orthorhombic Ba2Cu3O7Sc [No. 47] by SevenNet-0 (machine-learned potential) => lowest q = 0 optical phonon frequency ν_opt (minus sign if imaginary) 49.55 cm⁻¹
hexagonal O3Y2 [No. 191] by DFT-PBE => lowest q = 0 optical phonon frequency ν_opt (minus sign if imaginary) 122.2 cm⁻¹, average high-frequency dielectric constant 3.482; vs experimental value: O3Y2 (Ia-3): electronic permittivity = 3.7 (square of refractive index)
Ga4N3P [P-43m] by DFT-r2SCAN => lowest q = 0 optical phonon frequency ν_opt (minus sign if imaginary) 157.9 cm⁻¹
hexagonal diamond Si [P63/mmc], +3.6% biaxial strain in the (0001) plane, other dimensions held by SCC-DFTB (tight binding) => lowest q = 0 optical phonon frequency ν_opt (minus sign if imaginary) 130.0 cm⁻¹
tetragonal Co7Pd6Pt [No. 123] by MACE-MPA-0 (machine-learned potential) => lowest q = 0 optical phonon frequency ν_opt (minus sign if imaginary) 39.66 cm⁻¹
rhombohedral LiN2Ta [No. 166] by PET-OMat-S (machine-learned potential) => lowest q = 0 optical phonon frequency ν_opt (minus sign if imaginary) -250.4 cm⁻¹
tetragonal CuKN2Ti [No. 115] by DFT (LDA) => lowest q = 0 optical phonon frequency ν_opt (minus sign if imaginary) 100.5 cm⁻¹
2H-CuO2Y, at p = 3 GPa by DFT-PBE => lowest q = 0 optical phonon frequency ν_opt (minus sign if imaginary) 33.63 cm⁻¹, average high-frequency dielectric constant 4.919
tetragonal As2In3P [No. 119], (001) biaxial strain, ε = +3% by SevenNet-l3i5 (machine-learned potential) => lowest q = 0 optical phonon frequency ν_opt (minus sign if imaginary) 58.73 cm⁻¹
tetragonal Ag3Br2Cl2Li [No. 99] by DFT-PBE => lowest q = 0 optical phonon frequency ν_opt (minus sign if imaginary) -137.3 cm⁻¹, average high-frequency dielectric constant 4.833
C11b HfPd2 by DFT-PBE => lowest q = 0 optical phonon frequency ν_opt (minus sign if imaginary) 129.4 cm⁻¹
orthorhombic O6Pb2SnZr [No. 25] by SevenNet-0 (machine-learned potential) => lowest q = 0 optical phonon frequency ν_opt (minus sign if imaginary) -57.09 cm⁻¹
trigonal AlGaSb2 [No. 156], uniaxially strained by +0.5% along [1-100] by DFT (LDA) => lowest q = 0 optical phonon frequency ν_opt (minus sign if imaginary) 40.96 cm⁻¹
Ca2ZrHfO6 [P4/mmm] by DFT-PBE => lowest q = 0 optical phonon frequency ν_opt (minus sign if imaginary) -165.2 cm⁻¹
rhombohedral NiSe2Zn [No. 166], biaxially strained by -2.4% in the (0001) plane, cell otherwise fixed by DFT-PBE => lowest q = 0 optical phonon frequency ν_opt (minus sign if imaginary) 84.76 cm⁻¹
rhombohedral GaIn2O6Sc [No. 146] by MACE-MPA-0 (machine-learned potential) => lowest q = 0 optical phonon frequency ν_opt (minus sign if imaginary) 134.0 cm⁻¹
rhombohedral CrFeO3 [No. 161] by rigid-ion Morse (force field) => lowest q = 0 optical phonon frequency ν_opt (minus sign if imaginary) 223.5 cm⁻¹
W2MoSi6 [C222], +1.5% biaxial strain in the (001) plane, other dimensions held by MACE-MPA-0 (machine-learned potential) => lowest q = 0 optical phonon frequency ν_opt (minus sign if imaginary) 113.8 cm⁻¹
tetragonal GeTeZr [No. 129], uniaxially strained by +2.4% along [001] by r2SCAN+rVV10 => lowest q = 0 optical phonon frequency ν_opt (minus sign if imaginary) 88.19 cm⁻¹
rhombohedral AgBiS2 [No. 166] by DFT-PBEsol => lowest q = 0 optical phonon frequency ν_opt (minus sign if imaginary) 69.60 cm⁻¹
cubic VZn3 [No. 221], (001) biaxial strain, ε = -4.5% by DFT-r2SCAN => lowest q = 0 optical phonon frequency ν_opt (minus sign if imaginary) 159.5 cm⁻¹
monoclinic GeHfO7Y2 [No. 8] by DFT-PBE => lowest q = 0 optical phonon frequency ν_opt (minus sign if imaginary) 98.16 cm⁻¹
chalcopyrite As2BeSi [No. 122] by DFT-PBE => lowest q = 0 optical phonon frequency ν_opt (minus sign if imaginary) 120.2 cm⁻¹
NbSe2, 2D sheet, strained +2% along both in-plane axes by PET-MAD-S 1.6 (machine-learned potential) => lowest q = 0 optical phonon frequency ν_opt (minus sign if imaginary) 108.7 cm⁻¹
In2TeSe [R3m] by PBE+D3(BJ) => lowest q = 0 optical phonon frequency ν_opt (minus sign if imaginary) 19.42 cm⁻¹
ScTaO4 [P21/c] by DFT-PBEsol => lowest q = 0 optical phonon frequency ν_opt (minus sign if imaginary) 79.34 cm⁻¹
trigonal HfSSe3Sn [No. 156] by PET-MAD-S 1.6+D3(BJ) (machine-learned potential) => lowest q = 0 optical phonon frequency ν_opt (minus sign if imaginary) 21.03 cm⁻¹
AgZn2InS4 [I-42m] by SevenNet-0 (machine-learned potential) => lowest q = 0 optical phonon frequency ν_opt (minus sign if imaginary) 64.18 cm⁻¹
cubic O3SrTi [No. 221] by DFT (LDA) => lowest q = 0 optical phonon frequency ν_opt (minus sign if imaginary) 22.36 cm⁻¹, average high-frequency dielectric constant 6.319; vs experimental value: electronic permittivity = 5.2 (perovskite)
orthorhombic Ge3Sn [No. 63] by DFT (LDA) => lowest q = 0 optical phonon frequency ν_opt (minus sign if imaginary) 42.80 cm⁻¹
monoclinic BiO4Sb [No. 14] by PBE+D4 => lowest q = 0 optical phonon frequency ν_opt (minus sign if imaginary) 46.61 cm⁻¹
monoclinic AsIn4P2Sb [No. 8] by DFT-PBEsol => lowest q = 0 optical phonon frequency ν_opt (minus sign if imaginary) 35.79 cm⁻¹